With PET-OMAD-S (machine-learned potential), we obtain for LuPd6Sc3Y2 (Immm) a G_H of 27.21 GPa, an E_Hill of 75.00 GPa, a maximum zone-centre phonon frequency ω_max of the modelled cell of 215.7 cm^-1, an energy of mixing ΔE_mix (reference states: YScPd2 and LuScPd2, both in space group Fm-3m) of 2.988 meV per atom, a Poisson's ratio ν_H in the Hill approximation of 0.378 and a polycrystalline longitudinal elastic wave velocity v_l of 4.106 km s⁻¹.

With MACE-MPA-0 (machine-learned potential), we obtain for CoCrFeGa (F-43m) a G_H of 79.29 GPa, an E_Hill of 205.9 GPa, an elastic tensor component C11 of 215.8 GPa, an elastic tensor component C12 of 147.9 GPa, an elastic tensor component C44 of 138.2 GPa and a Poisson's ratio ν_H in the Hill approximation of 0.299.

Calculations on Au2Ni6Pb3Sn9 (Pm) with PET-OMat-S (machine-learned potential) yield a G_H of 27.50 GPa, an E_Hill of 73.42 GPa, a maximum zone-centre phonon frequency ω_max of the modelled cell of 189.4 cm^-1, an energy of mixing ΔE_mix (reference states: Ni3AuSn6 and Ni3AuPb6, both in space group R-3m) of 11.90 meV per atom, a Poisson's ratio ν_H in the Hill approximation of 0.335 and a polycrystalline longitudinal elastic wave velocity v_l of 3.410 km s⁻¹.

With PET-OMat-S (machine-learned potential), we obtain for EuGa (C2/m) a G_H of 22.44 GPa, an E_Hill of 55.58 GPa, a Poisson's ratio ν_H in the Hill approximation of 0.239, a polycrystalline longitudinal elastic wave velocity v_l of 3.040 km s⁻¹, a S-wave velocity of the polycrystalline material of 1.781 km s⁻¹ and a Debye temperature from elastic constants of 198.4 K.

Calculations on ordered Mg2.5Zn0.5Cu2 (P4/mmm) with MACE-MPA-0 (machine-learned potential) yield a G_H of 30.07 GPa, an E_Hill of 77.33 GPa, an elastic tensor component C11 of 81.82 GPa, an elastic tensor component C12 of 52.12 GPa, an elastic tensor component C13 of 51.42 GPa and an elastic tensor component C33 of 70.14 GPa.

Calculations on C2NbSc (P63/mmc) with PET-MAD-S 1.6 (machine-learned potential) yield a G_H of 114.0 GPa, an E_Hill of 289.5 GPa, an elastic tensor component C11 of 371.5 GPa, an elastic tensor component C12 of 109.2 GPa, an elastic tensor component C13 of 145.5 GPa and an elastic tensor component C33 of 343.5 GPa.

With EAM (force field), we obtain for MoNiPdPt (P4mm) (remark: doubtful: it relaxed to a cell whose proportions differ from the given one's by over 8%) a G_H of 39.57 GPa, an E_Hill of 109.8 GPa, an elastic tensor component C11 of 197.8 GPa, an elastic tensor component C12 of 120.3 GPa, an elastic tensor component C13 of 162.4 GPa and an elastic tensor component C33 of 197.6 GPa.

Calculations on AgSbSn2 (R-3m) with PET-OMat-S (machine-learned potential) yield a G_H of 16.74 GPa, an E_Hill of 44.52 GPa, an elastic tensor component C11 of 68.32 GPa, an elastic tensor component C12 of 28.92 GPa, an elastic tensor component C13 of 35.53 GPa and an elastic tensor component C33 of 55.70 GPa.

Calculations on CaSnGe3O9 (C2) with MACE-MPA-0 (machine-learned potential) yield a G_H of 46.52 GPa, an E_Hill of 120.6 GPa, a maximum zone-centre phonon frequency ω_max of the modelled cell of 826.6 cm^-1, an energy of mixing ΔE_mix (reference states: CaGe4O9 and CaSn4O9, both in space group C2) of -42.88 meV per atom, a Poisson's ratio ν_H in the Hill approximation of 0.297 and a polycrystalline longitudinal elastic wave velocity v_l of 5.917 km s⁻¹.

With PET-OMat-S (machine-learned potential), we obtain for IrTa (I41/amd) a G_H of 92.71 GPa, an E_Hill of 249.2 GPa, an elastic tensor component C11 of 366.6 GPa, an elastic tensor component C12 of 267.7 GPa, an elastic tensor component C13 of 192.5 GPa and an elastic tensor component C33 of 370.8 GPa.

Calculations on BaO4 (C2/c) with SevenNet-0 (machine-learned potential) (remark: doubtful: it relaxed to a cell whose proportions differ from the given one's by over 8%) yield a G_H of 14.11 GPa, an E_Hill of 38.04 GPa, a Poisson's ratio ν_H in the Hill approximation of 0.348, a polycrystalline longitudinal elastic wave velocity v_l of 3.735 km s⁻¹, a S-wave velocity of the polycrystalline material of 1.805 km s⁻¹ and a Debye temperature from elastic constants of 242.6 K.

Calculations on AuBr2K3 (Immm) with HSE06 yield a G_H of 7.00 GPa, an E_Hill of 17.74 GPa, a Poisson's ratio ν_H in the Hill approximation of 0.268, a polycrystalline longitudinal elastic wave velocity v_l of 2.531 km s⁻¹, a S-wave velocity of the polycrystalline material of 1.425 km s⁻¹ and a Debye temperature from elastic constants of 140.3 K.